Task: estimate the DFT-HSE06 result for a near-interface Si dangling bond with three O back-bonds at SiO2/Si(110) (4.3 Å into the amorphous SiO2 from interface 2, total charge 0, reaction: Si• + NH3 → Si-NH2 + H) (remark: one path at one site in one model; the bonds that change differ from those named; an end point may not be fully relaxed; not checked against measurements).
Answer: transition-state energy relative to the isolated neutral dangling bond and gas-phase NH3 0.45 eV and energy change from the isolated neutral dangling bond and gaseous NH3 to the final state 0.07 eV

Q: What does r2SCAN on r2SCAN+rVV10 geometries give for a Cl atom (bonded to 2 In of the surface) of reacted SiCl4 (split into Cl3Si (on O) and Cl (on In)) on (111)-oriented bixbyite In2O3 with a bare surface (adsorbed at a surface density of 0.56 × 10¹⁴ per cm²) (remark: other products may be lower)?
A: The ground-state Bader charge of Cl is -0.67 e, the Cl Bader charge (core-hole state, incl. hole charge) is 0.03 e and the gain in QTAIM electron population of the adsorbate due to the core hole (exaggerates the charge transfer) is 0.28.

Q: What does DFT-r2SCAN give for amorphous gallium zinc oxide (Ga:Zn = 2:1 in atomic ratio) with interstitial oxygen (charge -1, with O bonded to Ga at 1.96 Å, Zn at 2.00 Å, Ga at 2.11 Å, Zn at 2.38 Å) (remark: a learned potential made the glass)?
A: The Bader charge on that O atom is -1.15 e.

Q: What does DFT-HSE06 give for a Be dopant on a Ga site (BeGa) in beta-Ga2O3 (charge 0, spin 1/2, on the Ga site with 4 O at a mean 1.84 Å, about Cs symmetry, nucleus: Ga with 6 O at 1.92 to 2.09 Å, 2.09 Å from the atom with the most spin, mean of 2 alike) (remark: the isotropic part lacks core polarization)?
A: The smallest-magnitude principal value of the ⁶⁹Ga hyperfine tensor is -49.9 MHz, the ⁶⁹Ga principal hyperfine coupling constant (second largest in magnitude) is -50.2 MHz and the ⁶⁹Ga A-tensor eigenvalue of largest magnitude is -52.7 MHz.

Task: estimate the LC-ωPBE-D3(BJ)/SMD//B3LYP-D4 result for Si–Si bond oxidation by H2O2 in the presence of NH3 in water (SiH(SiH3)F-SiH3 cluster model of Si) (microsolvated by 3 additional waters, 1 M etchant with its components preassociated, oxidation via a stepwise route) (remark: this method missed its lab check; the change with temperature is unreliable).
Answer: log10 of the pseudo-first-order Eyring rate constant per bond in s⁻¹ at 80 °C and 1 mol/L preassociated etchant 2.8

Task: estimate the PBEsol on HSE06 geometries result for a complex of Au on a lattice site and Ga on a lattice site (AuSi–GaSi) in Si (charge -1, spin 1/2, about Cs symmetry, nucleus: Ga with 3 Si at 2.39 Å and 1 Au at 2.65 Å, part of the defect, 3.89 Å from the atom with the most spin).
Answer: ∫(ρ↑ − ρ↓) dV over the atom's Voronoi cell 0.015 electrons

Task: estimate the DFT-r2SCAN result for an In atom (bonded to 4 O and 1 H; to 4 O without the defect; 2.24 Å from the defect) at an O vacancy holding one H (charge -1; as H on metal; the missing O was bonded to 3 In; nearest metals In at 1.8 Å, In at 2.2 Å, In at 2.2 Å, In at 2.9 Å and In at 3.6 Å) in amorphous phase of In-Ga-Zn-O with 10:1:1 cation stoichiometry (remark: not checked against measurements; a learned potential made the glass; it may ionize in a larger cell; metals trap two of the electrons, and in HSE06 such forms are almost never as stable as charge +1; without the cell's charged background, about 0.2 eV higher per unit of positive charge; with the core hole its sign may differ).
Answer: initial-state ΔBE(In 1s) vs. the In mean in the defect-free film 0.42 eV and ΔE_B(In 1s, initial state) with respect to the same site in the defect-free cell -0.21 eV

Task: estimate the r2SCAN+rVV10 result for potassium-doped HfO2, antipolar orthorhombic phase (Pbca), 6.25% of cation sites doped, 4.69% of oxygen sites vacant as compensation (relaxed lattice parameters and positions (zero stress), one Hf30K2O61 SQS, no configurational averaging).
Answer: effective coordination number of K 6.2, average bond length of K 2.582 Å, effective coordination number of Hf 6.5, average bond length of Hf 2.121 Å, effective coordination number of O 3.3 and average bond length of O 2.122 Å